First-principles data

formula, symmetry, theory, result
Rb2HgPdF6, Fm-3m, r2SCAN, electron density-of-states effective mass 0.76 mₑ; effective DOS N_c (T = 300 K) 1.7e+19 cm⁻³; E(next same-spin CB) − E(lowest CB) 0.79 eV; hole effective mass m_p* 1.0 mₑ; DOS effective mass m*_DOS (holes) 2.2 mₑ; effective density of states for holes at T = 300 K 8e+19 cm⁻³
FeCo2PdN, "P4/mmm, #123", r2SCAN, elastic stiffness constant C11 389 GPa; elastic stiffness constant C12 129 GPa; elastic stiffness constant C13 133 GPa; elastic stiffness constant C33 340 GPa; elastic stiffness constant C44 80.2 GPa; elastic stiffness constant C66 96.6 GPa
CuAg4S2, "R-3m, #166", r2SCAN, absorption cross section per unit volume of a small sphere in water from 400 to 700 nm 13 μm²/μm³; absorption cross section per unit volume of a small sphere in water from 700 to 1350 nm 8.8 μm²/μm³
SmCuOTe, "P4/nmm, #129", r2SCAN, ab-plane hole mass 0.41 mₑ; effective hole mass along the crystallographic c axis 2.4 mₑ
La3Au4In2, "C2/m, #12", r2SCAN, V_zz(In) 13.9 ×10²¹ V/m²; In-site field-gradient asymmetry parameter 0.36; modulus of the indium nuclear quadrupole coupling e²Qq/h 260 MHz; highest nuclear quadrupole resonance frequency of indium 42.9 MHz
Pd2ZnAl2, P4/mbm, r2SCAN, V_zz(Pd) 3.22 ×10²¹ V/m²; Pd-site field-gradient asymmetry parameter 0.69; modulus of the palladium nuclear quadrupole coupling e²Qq/h 51.4 MHz; highest nuclear quadrupole resonance frequency of palladium 14.3 MHz; V_zz(Zn) 8.54 ×10²¹ V/m²; Zn-site field-gradient asymmetry parameter 0.00
Cr4CP2, "P-62m, #189", r2SCAN, Cr 3d PDOS per atom integrated over occupied states 5.1; occupied Cr 3d band center relative to the Fermi level -2.52 eV; C 2p PDOS per atom integrated over occupied states 3.3; occupied C 2p band center relative to the Fermi level -4.59 eV; P 3p PDOS per atom integrated over occupied states 3.7; occupied P 3p band center relative to the Fermi level -4.54 eV
KF·2H2O, "Pmc2_1, #26", r2SCAN+rVV10, average electron effective mass 0.57 mₑ
LiYMo2O8, "P-1, #2", r2SCAN, E_f -2.60 eV per atom
V3W, "P4/mmm, #123", r2SCAN, dip position in the reflection spectrum 420 nm; reflectance at the local minimum of the reflection spectrum 50 %
Ag3RuI2Cl6, "C2/m, #12", r2SCAN+rVV10, V_zz(Ru) -9.41 ×10²¹ V/m²; Ru-site field-gradient asymmetry parameter 0.07; modulus of the ruthenium nuclear quadrupole coupling e²Qq/h 105 MHz; highest nuclear quadrupole resonance frequency of ruthenium 31.4 MHz; V_zz(I) -32.5 ×10²¹ V/m²; I-site field-gradient asymmetry parameter 0.84
Rb3TlPu2Te6, "C2/m, #12", r2SCAN+rVV10, E_f -1.14 eV per atom
Sr2Pd5Cu2Sb, "P4/mbm, #127", r2SCAN, CIE L* 79; color coordinate a* 0.00; CIE b* 3; CIELAB chroma C* 3
CaMgZnGa2, "I-4m2, #119", r2SCAN, V_zz(Ca) 1.41 ×10²¹ V/m²; Ca-site field-gradient asymmetry parameter 0.00; modulus of the calcium nuclear quadrupole coupling e²Qq/h 1.39 MHz; highest nuclear quadrupole resonance frequency of calcium 0.297 MHz; V_zz(Mg) -0.72 ×10²¹ V/m²; Mg-site field-gradient asymmetry parameter 0.00
C12H10N2PtS2, "C2/c, #15", r2SCAN+rVV10, formation energy relative to the convex hull 212 meV/atom; cohesive energy per atom 5.11 eV per atom; volumetric mass density 2.51 g/cc; energy of formation including the spin-orbit interaction -0.002 eV per atom
C10H8Br2CdI2N2, "P2_1/c, #14", r2SCAN, r2SCAN-calculated gap in the absence of spin-orbit effects 2.90 eV